{"compound": "methyl-terminated amorphous SiO2 with residual OH (2.8 Si-CH3 and 1.4 OH per nm²), a model of SiOCH", "system": "reaction [CH2O3S]H* + RuO4 → [CH2O3S]ORuO2(OH)* at a full inhibitor layer of methanesulfonic acid (bound by MeSO3H + OH* → CH3SO3* + H2O; 0.7 per nm²), in-plane cell area 1.45 nm²", "method": "ωB97M-V//r²SCAN+rVV10", "remark": "not checked against measurements; an unconfirmed saddle; its electronic state is in doubt; one patch of a glass that a learned potential made; the slab may have a lower form", "ETS − E(separated reactants) [eV]": 1.21, "activation barrier from the adsorbed state [eV]": 1.67}
{"compound": "low-density amorphous InGaZnO4 (4.75 g/cm³)", "system": "Ga atom (bonded to 4 O; 1.93 Å from the defect) at an O vacancy holding one H (charge +1; as H on metal; the missing O was bonded to 2 In and 1 Ga; nearest metals Ga at 1.9 Å, In at 2.4 Å, In at 2.9 Å, Zn at 3.3 Å and Zn at 4.0 Å)", "method": "r²SCAN", "remark": "such values missed their lab check; a learned potential made the glass", "⁷¹Ga quadrupolar coupling constant C_Q [MHz]": 20.5, "quadrupolar asymmetry parameter ηQ": 0.36}
{"compound": "monoclinic hafnium oxide", "system": "F–H complex (F_O–H_i), charge +1, spin 1/2, on the O site with 3 Hf at a mean 2.08 Å, about C1 symmetry, nucleus: H with 1 O at 0.98 Å and 1 Hf at 2.34 Å, part of the defect, 2.34 Å from the atom with the most spin", "method": "DD-PBE0 on HSE06 geometries", "remark": "this charge is never the stable one", "¹H isotropic hyperfine coupling constant [MHz]": 6.18, "¹H dipolar hyperfine coupling T (A∥ = a_iso + 2T) [MHz]": 2.08, "N↑ − N↓ in the atom's Voronoi cell [electrons]": 0.011}